LuAlO3 in R3c | MACE-MPA-0 (machine-learned potential) | V/N: 10.2 Å^3/atom